When a N substitutional on O neighboring an In substitutional on Zn in B4 ZnO (charge 0, C3v symmetry) is calculated with HSE06 at r2SCAN's lattice, the mean distance from N to 3 Zn neighbours (for the defect's N) is 1.930 Å.